First-principles data

## Th2OsI2 in R-3m, no. 166
r2SCAN+rVV10 results
average QTAIM atomic volume of Th: 23.6 Å³
average QTAIM atomic volume of Os: 29.9 Å³
average QTAIM atomic volume of I: 44.6 Å³

## Sc2RhPt9 in P4/mmm
r2SCAN meta-GGA results
average QTAIM atomic volume of Sc: 9.0 Å³
average QTAIM atomic volume of Rh: 13.7 Å³
average QTAIM atomic volume of Pt: 17.2 Å³

## SnVF4 in Cmmm, no. 65
r2SCAN+U results
average QTAIM atomic volume of Sn: 19.4 Å³
average QTAIM atomic volume of V: 11.4 Å³
average QTAIM atomic volume of F: 15.7 Å³

## NaPbTi2O6 in C2/c, no. 15
r2SCAN meta-GGA results
average QTAIM atomic volume of Na: 9.4 Å³
average QTAIM atomic volume of Pb: 17.5 Å³
average QTAIM atomic volume of Ti: 8.5 Å³
average QTAIM atomic volume of O: 17.7 Å³

## NaTl3Ce2S6 in C2/m, no. 12
r2SCAN+rVV10 results
average QTAIM atomic volume of Na: 9.6 Å³
average QTAIM atomic volume of Tl: 29.8 Å³
average QTAIM atomic volume of Ce: 18.5 Å³
average QTAIM atomic volume of S: 30.2 Å³

## FeTiNbO6 in P4_2nm, no. 102
r2SCAN+U results
average QTAIM atomic volume of Fe: 7.6 Å³
average QTAIM atomic volume of Ti: 6.8 Å³
average QTAIM atomic volume of Nb: 8.9 Å³
average QTAIM atomic volume of O: 12.5 Å³

## Sr2Ir3Al9 in C2/c, no. 15
r2SCAN meta-GGA results
average QTAIM atomic volume of Sr: 17.0 Å³
average QTAIM atomic volume of Ir: 39.1 Å³
average QTAIM atomic volume of Al: 10.6 Å³

## Na3FeIn2O6 in C2/m, no. 12
r2SCAN+U results
average QTAIM atomic volume of Na: 7.9 Å³
average QTAIM atomic volume of Fe: 8.0 Å³
average QTAIM atomic volume of In: 11.7 Å³
average QTAIM atomic volume of O: 14.4 Å³

## HgTl in Pm-3m, no. 221
r2SCAN meta-GGA results
average QTAIM atomic volume of Hg: 28.8 Å³
average QTAIM atomic volume of Tl: 27.6 Å³

## SrPdPtSn in R3m
r2SCAN meta-GGA results
average QTAIM atomic volume of Sr: 20.0 Å³
average QTAIM atomic volume of Pd: 24.1 Å³
average QTAIM atomic volume of Pt: 28.0 Å³
average QTAIM atomic volume of Sn: 23.9 Å³

## AlSbO3 in R-3, no. 148
r2SCAN+rVV10 results
average QTAIM atomic volume of Al: 3.1 Å³
average QTAIM atomic volume of Sb: 24.1 Å³
average QTAIM atomic volume of O: 13.8 Å³

## MgCrAs2O7 in P2_1/c, no. 14
r2SCAN+U results
average QTAIM atomic volume of Mg: 4.9 Å³
average QTAIM atomic volume of Cr: 11.6 Å³
average QTAIM atomic volume of As: 7.4 Å³
average QTAIM atomic volume of O: 14.9 Å³

## ZrCu3Al2 in P6/mmm, no. 191
r2SCAN meta-GGA results
average QTAIM atomic volume of Zr: 16.4 Å³
average QTAIM atomic volume of Cu: 18.0 Å³
average QTAIM atomic volume of Al: 8.7 Å³

## Zr3Fe8Ga in P3m1, no. 156
r2SCAN meta-GGA results
average QTAIM atomic volume of Zr: 14.1 Å³
average QTAIM atomic volume of Fe: 14.2 Å³
average QTAIM atomic volume of Ga: 16.4 Å³

## C12H9I2N3Pb in Cc
r2SCAN+rVV10 results
average QTAIM atomic volume of Pb: 26.2 Å³
average QTAIM atomic volume of C: 9.9 Å³
average QTAIM atomic volume of N: 14.8 Å³
average QTAIM atomic volume of H: 6.2 Å³
average QTAIM atomic volume of I: 52.2 Å³

## NiCu in P-6m2, no. 187
r2SCAN meta-GGA results
average QTAIM atomic volume of Ni: 11.1 Å³
average QTAIM atomic volume of Cu: 10.7 Å³